Simulation summary

Calculations on substitutional chromium on the scandium site in scandium(III) oxide (Sc2O3) (R-3c) with the study of a defect (r²SCAN, against HSE06's band edges) yield a defect's formation energy in mid-gap, under the growth that favours it of 0.58 eV. Calculations on Ag1 Ga1 Te3 Zn1 (C222_1) with r²SCAN+rVV10 yield a volume of 29 Å³/atom. Calculations on a neutral titanium vacancy in O4 Ti1 V2 (Fd-3m) with r²SCAN+U yield a change of the net moment by a vacancy of 2 μB. With DFT-r2SCAN, we obtain for Al1 Fe1 Ho1 (Amm2) a bulk modulus of 86 GPa. With r²SCAN+rVV10, we obtain for CdIn4As4S (R3m) a bulk modulus of 60 GPa. With DFT-r2SCAN, we obtain for a tetragonal dimanganese boride(112) slab a surface energy of 2.5 J/m2. With DFT-r2SCAN, we obtain for Ir4CuB3 (Pmmm) a theoretical band gap of 0.0 eV. Calculations on Nd1 Sm1 Te3 (Pnma) with r²SCAN+rVV10 yield a shear modulus of 30 GPa and a Young's modulus of 77 GPa. Calculations on the (100) surface of SrCaPb (Pnma) with r²SCAN+rVV10 (remark: about 0.8 eV more on a face of like energy) yield a semilocal electron affinity of 1.83 eV and a semilocal ionisation energy of 2.35 eV. With DFT-r2SCAN, we obtain for a B2 YIr(110) slab (Pm-3m) an adsorption energy of whole N2 in r2SCAN of -0.56 eV. With r²SCAN+rVV10, we obtain for a Ge1 N4 Si1 Zn2(001) slab (P2_1) (against: GaN) a semilocal ionisation energy of 6.51 eV and a semilocal electron affinity of 3.34 eV. Calculations on Cu1 O8 V3 (C2/m) with r²SCAN+rVV10 yield a net magnetic moment of 0.0 μB/atom. With DFT-r2SCAN, we obtain for a phosphorus interstitial defect in MnP-type palladium monogermanide (Pnma) a volume that one added P atom takes up of 28.0 Å³ and a change of the cell's net moment with one P atom added of 0.00 μB. Calculations on a tetragonal NiZn(101) slab with the study of adsorption in the RPA (on RPBE's orbitals and structures) yield an energy of CO on one atom less that at its best other site, in the RPA of -0.05 eV. With DFT-r2SCAN, we obtain for strontium selenogallate (SrGa2Se4) (Cccm) a density of 4.73 g/cm³, an energy above competing phases of 6 meV/atom and a cohesive energy of 3.75 eV/atom. Calculations on silicon monotelluride (SiTe) (Cmc2_1) with r²SCAN+D4 yield a barrier to sliding of 5.22 meV/Å². Calculations on rhombohedral BFO (R3c) with r²SCAN+U+rVV10 yield a formation energy of -1.6 eV/atom. Calculations on the (041) surface of SrCd4Sn2 (Cmmm) with DFT-r2SCAN (remark: on (041), C next to Sr, H to Sn) yield an energy of CH4's fragments side by side in r2SCAN of 2.08 eV. Calculations on Mo5 W4 (I4/mmm) with DFT-r2SCAN yield a formation energy of 0.0 eV/atom. With HSE06, as a correction to r²SCAN+U+rVV10, we obtain for a double perovskite Ba2NiMoO6(111) slab (remark: about 1.4 eV more on a face of like energy) an ionisation energy by HSE06 of 5.47 eV and an electron affinity by HSE06 at the most stable face of 1.83 eV. With DFT-r2SCAN, we obtain for a mu-Ta7Co6(0001) slab a surface energy of 2.7 J/m2. Calculations on K5AgO2Se (P4/mmm) with DFT-HSE06 yield a theoretical least direct gap of 2.90 eV. With the Bethe-Salpeter equation (on r²SCAN's bands), we obtain for Br2 Mg2 Te1 (R-3m) a binding energy of the lowest singlet exciton by the Bethe-Salpeter equation of 0.154 eV and a separation of the lowest singlet from the first that isn't dark of 0.000 meV. With DFT-r2SCAN, we obtain for Ga4 Tb1 Ti2 (I4/mmm) a formation energy of -0.6 eV/atom.